* low-density non-crystalline InGaZnO4 (mass density 4.75 g/cm³), O atom (neighbours Ga at 1.85 Å (which has 5 O), Ga at 1.90 Å (5 O), Ga at 1.91 Å (5 O)), non-defective cell, melt-quench realization 5: LAK ΔSCF on r2SCAN geometries (remark: not checked against measurements; a learned potential made the glass) O 1s binding energy relative to the average for oxygen in the defect-free film -0.16 eV